Computed values

## TaN (space group P-6m2), F migration by the interstitial mechanism, at the highest saddle for diffusion in three dimensions, F next to 3 N and 4 Ta, host N displaced off the lattice sites
r2SCAN results
shortest fluorine-nitrogen distance: 1.90 Å
shortest fluorine-tantalum distance: 1.98 Å
distance from F to the nearest ideal N lattice site (vacant): 1.11 Å
F hop length: 1.95 Å